Calculated properties

ωB97X-D3(BJ) gives the gas-phase oxidative addition Ir(MeCp) + NH3 → IrH(MeCp)(NH2) an entropy of activation at 298 K and 1 bar relative to the separated reactants on the triplet path of -150.0 J/(mol K) and a zero-point energy contribution to the activation enthalpy relative to the separated reactants on the triplet pathway of -3.6 kJ/mol.

ωB97X-D3(BJ) gives the gas-phase oxygen transfer RhCl3 + N2O → RhOCl3 + N2 (remark: a ground state's spin is unsure) a ΔS‡ (298 K, 1 bar, singlet path, vs. separated reactants) of -131.3 J/(mol K) and a zero-point energy of the singlet transition state relative to the separated reactants of -5.6 kJ/mol.

ωB97X-D3(BJ) gives the gas-phase oxygen transfer MoO2(acac)2 + CO → MoO(acac)2 + CO2 (acac: acetylacetonate) (remark: spin-contaminated) a ΔS‡ (298 K, 1 bar, singlet path, vs. separated reactants) of -147.2 J/(mol K) and a zero-point energy of the singlet transition state relative to the separated reactants of 1.4 kJ/mol.

ωB97X-D3(BJ) gives the gas-phase ligand substitution of HfI$_4$ with SiH$_3$N(CH$_3$)$_2$, giving Hf(N(CH$_3$)$_2$)I3 and releasing SiH$_3$I a ΔS‡ (298 K, 1 bar, singlet path, vs. separated reactants) of -186.6 J/(mol K) and a zero-point energy of the singlet transition state relative to the separated reactants of 4.6 kJ/mol.

ωB97X-D3(BJ) gives the gas-phase reaction Al(CH3)3 + Si(NH2)4 → Al(CH3)2(NH2) + Si(CH3)(NH2)3 (second reactant: a molecular model of an amino group; surface modeled: silicon nitride) a ΔS‡ (298 K, 1 bar, singlet path, vs. separated reactants) of -196.0 J/(mol K) and a zero-point energy of the singlet transition state relative to the separated reactants of 14.3 kJ/mol.

ωB97X-D3(BJ) predicts that the gas-phase protolysis Mo(CH2CHCH2)Cp(CO)2 + HCOOH → Mo(HCOO)Cp(CO)2 + CH3CHCH2 has a ΔS‡ (298 K, 1 bar, singlet path, vs. separated reactants) of -161.0 J/(mol K) and a zero-point energy of the singlet transition state relative to the separated reactants of -10.0 kJ/mol.

ωB97X-D3(BJ) gives the gas-phase abstraction reaction of SiH$_2$(CH$_3$)$_2$ with OH to give SiH$_2$(CH$_2$)(CH$_3$) and H$_2$O a Δ‡S at 298 K and 1 bar (doublet PES, referenced to separated reactants) of -113.7 J/(mol K) and a zero-point energy of the doublet transition state relative to the separated reactants of -6.1 kJ/mol.

ωB97X-D3(BJ) predicts that the gas-phase silylation Ru(Me-amd)2(CO)2 + Si2H6 → Ru(Me-amd)(SiH3)(CO)2 + SiH3N(C(CH3)(NCH3))(CH3) (Me-amd: N,N'-dimethylacetamidinate) has a ΔS‡ (298 K, 1 bar, singlet path, vs. separated reactants) of -213.9 J/(mol K) and a zero-point energy of the singlet transition state relative to the separated reactants of 11.7 kJ/mol.

ωB97X-D3(BJ) gives the gas-phase reaction MoOF4 + cyclo[NHSiH2NHSiH2] → MoO(NHSiH2NHSiH2F)F3 (second reactant: a molecular model of a silazane ring of two Si; surface modeled: silicon nitride) (remark: a structure keeps a stray imaginary mode) a ΔS‡ (298 K, 1 bar, singlet path, vs. separated reactants) of -178.8 J/(mol K) and a zero-point energy of the singlet transition state relative to the separated reactants of 8.5 kJ/mol.

ωB97X-D3(BJ) gives the gas-phase reaction CH3CH2OH + Si(CH3)(OSiH3)3 → CH4 + Si(OSiH3)3(OCH2CH3) (second reactant: a molecular model of a methyl; surface modeled: a low-k organosilicate) a ΔS‡ (298 K, 1 bar, singlet path, vs. separated reactants) of -198.4 J/(mol K) and a zero-point energy of the singlet transition state relative to the separated reactants of -3.7 kJ/mol.

ωB97X-D3(BJ) predicts that the gas-phase abstraction Ir(acac)(CO)2 + CH3 → Ir(CH3C(O)CHC(CH2)O)(CO)2 + CH4 (acac: acetylacetonate) has a Δ‡S at 298 K and 1 bar (doublet PES, referenced to separated reactants) of -128.9 J/(mol K) and a zero-point energy of the doublet transition state relative to the separated reactants of -2.4 kJ/mol.

ωB97X-D3(BJ) gives the gas-phase ligand exchange AlH(CH3)2 + SiCl4 → AlH(CH3)Cl + SiCl3CH3 a ΔS‡ (298 K, 1 bar, singlet path, vs. separated reactants) of -185.7 J/(mol K) and a zero-point energy of the singlet transition state relative to the separated reactants of 9.3 kJ/mol.